Calculated properties

formula, space group, functional, result
monoclinic PdFe3As8, P2/m, r²SCAN, ρλ along the worst axis 149 ×10⁻¹⁶ Ω m²; transport spin polarization 24 %
rhombohedral Pt3Ca2Ge, R-3m, r²SCAN, ρλ along the worst axis 17.6 ×10⁻¹⁶ Ω m²